First-principles data

We ran GGA-PBEsol on ordered Mg0.5Zn0.5S0.5Se0.5 (Pm) and found that its lattice constant a is 5.665 Å, its lattice constant b is 3.980 Å, its lattice constant c is 7.974 Å, its density is 3.708 g/cm³, its mean distance to the nearest neighbour is 2.394 Å and its β of the conventional cell is 90.02 °.